Calculated properties

We ran r²SCAN on interstitial hydrogen near the interface of an Al2O3 layer on In-terminated InP(001) (9.1 Å into the InP from interface 1, the upper cation-terminated (001) face of InP against Al2O3, bonded to 1 P at charge +1, bonded to 1 In at charge -1) (remark: one site in one model; one charge is only metastable; the same calculation in HSE06 missed its lab check) and found that its defect transition level (+1/0) above E_V of InP is 1.25 eV.